monoclinic W₃Ge₂Si₄ (C2/m), (001) facet, 4.5 Å thick film; PBEsol; work function: 4.81 eV
tetragonal LiZr (P4/nmm), (100) facet, 6.0 Å thick film; PBE; work function: 3.15 eV
Ge₄Te₃Se, antimony incorporated on the tellurium sublattice (site 2 of 2) in a sheet, dopant: Sb, 16.7%; LAK (remark: doubtful); work function: 4.14 eV
PtNiSi (F-43m), (110) surface, 5.8 Å film; PBEsol; work function: 4.93 eV
zinc-blende HfC (F-43m), (110) surface, 5.4 Å film; LDA; work function: 3.31 eV; vs expt.: HfC (Fm-3m): work function 4 eV
alpha-Al, (111) facet, 7.0 Å thick film; LDA; work function: 4.05 eV; vs expt.: work function 4.3 eV (single crystal, (111) face)
ZrHf, (112̄0) thin film, around 10 angstroms thick, outermost hafnium swapped out for lithium; PBE; work function: 3.14 eV
orthorhombic InAu₃ (Pmmn), (100) facet, 7.1 Å thick film; PBEsol; work function: 4.88 eV
L10 NiCo, (110) facet, 5.1 Å thick film; LDA; work function: 4.96 eV
orthorhombic TiSe (Pnma), (001) facet, 12.5 Å thick film; r2SCAN; work function: 3.96 eV
cubic CoVSi (F4̄3m), (110) facet, 3.8 Å thick film; r2SCAN; work function: 4.40 eV
YB4 (P4/mbm), (100) surface, 10.6 Å film; r2SCAN; work function: 3.74 eV; vs expt.: YB4 (phase not stated): work function 3.45 eV (1890 K, effective work function, approximate, thermionic emission)